First-principles data

optB88-vdW//rev-vdW-DF2 run on elementary step SiH2I2* + * → SiH2I* + I* on Mo(110) (remark: the same calculation in rev-vdW-DF2 missed its lab check; it probably has a faster way to split; no saddle, as the path falls straight to the products; a reactant or product has no intact minimum; further bonds break past the saddle) finished: energy of the highest point on the proposed path relative to the gas-phase reactant = -0.79 eV
LAK on r²SCAN geometries run on amorphous In-Zn-O with In:Zn = 1:3, In atom (with a share of the trapped electrons; neighbours O at 2.03, 2.15 and 2.17 Å; nearest metal Zn at 2.50 Å; 1.77 Å from the defect) at an O vacancy with one H 3.4 Å away (charge -1; as H on metal; the missing O was bonded to 4 Zn; the metals nearest to the vacant site are In at 1.8 Å, Zn at 1.9 Å, Zn at 1.9 Å, Zn at 2.7 Å and Zn at 3.1 Å) (remark: such values missed their lab check, which had only other elements; a learned potential made the glass; it may ionize in a larger cell; metals trap two of the electrons, and in HSE06 such forms are almost never as stable as charge +1) finished: C_Q (e²qQ/h) of ¹¹⁵In = -385 MHz, EFG asymmetry parameter η = 0.61
r2SCAN run on one Cl atom replacing one O atom in a-InGaZnO4 at a reduced density of 5.24 g/cm³ (remark: a learned potential made the glass; not checked against measurements) finished: standard deviation over sites of the Fermi level, counted upwards from the conduction band minimum, at which the ion takes two electrons and parts into a neutral O vacancy and a distant ion (charge +1) = 0.17 eV
PBEsol ΔSCF on r²SCAN+rVV10 geometries run on clean MgO(100), F atom (bonded to 2 Mg of the surface) of reacted XeF2 (split into Xe (with no bond to the surface) and 2 × F (on Mg)), adsorbate coverage of 0.71 per nm² (remark: not checked against measurements; other products may be lower) finished: F 1s XPS chemical shift referenced to the F atom bonded to Xe in the free XeF2 molecule = -3.68 eV
HISS run on rutile TiO2 [P42/mnm], Re on Ti's site, net spin 3 μB at charge 0 and 4 μB at charge -1 (remark: the spin is unsure; depends on the cell's size) finished: generalised configuration coordinate offset ΔQ between the 0 and -1 charge states = 1.35 amu^½ Å, largest atom displacement on changing charge state, 0/-1 = 0.11 Å
r²SCAN with half a core hole run on amorphous In-Zn-O with In:Zn = 5:1, O atom (neighbours Zn at 2.07 Å (which has 4 O), In at 2.20 Å (5 O), In at 2.21 Å (6 O), In at 2.27 Å (5 O)), melt-quench model no. 3, without defects, 1 eV smearing, energy calibration from the experimental ZnO peak position (remark: not checked against measurements; a learned potential made the glass) finished: σ_peak (O K-edge absorption, 1st of 3 peaks) = 1.22 Mb, σ_abs at O K-edge peak 2 of 3 = 1.03 Mb, O K-edge absorption cross section at the 3rd of 3 peaks = 0.81 Mb
HSE06 on r²SCAN geometries run on amorphous indium gallium zinc oxide with an atomic ratio of In:Ga:Zn = 1:1:4, O atom (bonded to 3 Zn; 2.98 Å from the defect) at an O vacancy with one H 2.9 Å away (charge -1; as H on metal; the missing O was bonded to 4 Zn; the metals nearest to the vacant site are Zn at 1.1 Å, Zn at 1.6 Å, Zn at 2.2 Å, Zn at 3.2 Å and Zn at 3.3 Å) (remark: such values missed their lab check; a learned potential made the glass; metals trap two of the electrons, and in HSE06 such forms are almost never as stable as charge +1; includes a lasting rearrangement of the glass) finished: ¹⁷O QCC (C_Q) = 4.57 MHz
HSE06 on r²SCAN+rVV10 geometries run on untwisted (0°) GaSe bilayer with AbbA BccB interlayer registry, strain: +2% biaxial, stacking order: bottom → top, anions: uppercase (remark: not checked against measurements) finished: calculated band-gap energy = 1.97 eV
r²SCAN+rVV10 run on low-cristobalite SiO2 (101) facet terminated by single silanols at 4.9/nm², Ta atom (in C8H24N4O3Ta; bonded to 4 N and O, and to O of the surface) of the adsorbed product of the step O-Ta(NMe2)4* + O3 → O-Ta(NMe2)3(NMeCH2-OOOH)* (earlier: Ta(NMe2)5 binds at O-H and loses NMe2 as HNMe2), adsorbate coverage of 0.61 per nm² (remark: the product may have lower forms) finished: length of the shortest tantalum–nitrogen bond = 1.99 Å, d_max(Ta–N) = 2.17 Å, length of the Ta–O bond = 2.45 Å, r(Ta_ads–O_surf) = 1.99 Å, z − z(top heavy atom of the adsorbate-free surface) = 2.0 Å
r2SCAN run on amorphous indium gallium zinc oxide with an atomic ratio of In:Ga:Zn = 4:1:1, O atom (bonded to 4 In at 2.11 to 2.54 Å), non-defective cell, melt-quench realization 5 (remark: such values missed their lab check; a learned potential made the glass) finished: ¹⁷O QCC (C_Q) = 3.34 MHz, EFG asymmetry parameter η = 0.17
HSE06 run on Al4Sb3As [No. 215], Rh_Al, atomically ordered alloy (remark: a lower state may be missing) finished: ZPL (h⁺ capture at q = -1) = 0.93 eV, structural relaxation energy after a defect of charge -1 captures a hole = 0.12 eV, avg. phonon energy (h⁺ capture at q = -1) = 30 meV, classical hole capture barrier from the configuration coordinate diagram (initial charge -1) = 1.29 eV, emission peak energy for radiative hole capture in charge state -1 = 0.80 eV, emission FWHM at 300 K for hole capture in charge state -1 = 0.20 eV
HSE06 on r²SCAN geometries run on cubic BN (F-43m) containing 5.3×10²¹ cm⁻³ substitutional C on N sites (6.25% site fraction), neutral dopants in a periodic supercell, undoped r2SCAN lattice parameters, without SOC (remark: not checked against measurements) finished: spectral weight retained by the unfolded band at E_F = 64 %, C-derived fraction of the band at the Fermi level E_F = 18 %, contribution of the replaced host atom to the band at the Fermi surface before doping = 5.1 %
ωB97X-D3(BJ) run on transition state of the gas-phase oxidative addition Rh(EtCp)(CO) + CH4 → RhH(EtCp)(CH3)(CO), singlet pathway, elementary step 2 of 2 finished: C–H distance (bond broken in the reaction) = 1.48 Å, bond order (Mayer) of the C–H bond broken on going from reactants to products = 0.37, d(Rh–C) for the bond formed by the reaction = 2.17 Å, Mayer bond order (MBO) of the Rh–C bond created during the reaction = 0.66, d(Rh–H) for the bond formed by the reaction = 1.57 Å, Mayer bond order (MBO) of the Rh–H bond created during the reaction = 0.62
r2SCAN run on amorphous indium gallium zinc oxide with an atomic ratio of In:Ga:Zn = 1:1:2, O atom (bonded to 2 In and 2 Zn; 3.62 Å from the defect) at interstitial H (charge +1; as a hydroxyl; nearest metals Zn at 2.4 Å, In at 2.6 Å, In at 2.7 Å, Zn at 2.9 Å and Zn at 3.0 Å) (remark: such values missed their lab check; a learned potential made the glass) finished: ¹⁷O QCC (C_Q) = 1.56 MHz, EFG asymmetry parameter η = 0.80
HSE06 ΔSCF on r²SCAN+rVV10 geometries run on β-Si3N4(0001) with 6.0 OH and 6.0 NH per nm², C atom (bonded to 2 H, C and Al; C-C 1.54 Å, C-Al 1.97 Å; one of 2 alike) of intact adsorbed AlEt3, coverage 0.67 per nm² (remark: its lab check passed, but had no case like this; the surface is metastable, as it has a lower form) finished: BE(C 1s) relative to E_vac of the surface prior to adsorption (single-line experimental calibration) = 288.21 eV
HSE06 run on O-substituted As dangling bond (three Ga back-bonds) near the HfO2/GaAs(110) interface, 1.1 Å deep in GaAs from interface 2, the bottom (110) face of GaAs in contact with HfO2 (remark: one site in one model; shallow levels aren't counted; the defect moves or rebonds away from this site; includes a wider rearrangement of the stack) finished: stable charge state q at E_F = E_V (GaAs) = 0.00 e, q (E_F at GaAs CBM) = -2 e